DFT results

According to PBE+D3(BJ), In8TeSSe6 in R3m (biaxially strained by -2% in the (0001) plane) has a hole conductivity effective mass (directional harmonic mean) of 0.206 m_e, an E_strained − E_unstrained of 5.746 meV atom⁻¹ and an avg. in-plane stress (+ = tension) of -1.595 GPa.